According to PBEsol, CdCeCu2 (No. 194) (remark: doubtful: the average over energy may be far from the value at the Fermi level itself, and can even change the other way) has a density of states within about 0.2 eV of the Fermi level of 1.872 states/eV per atom.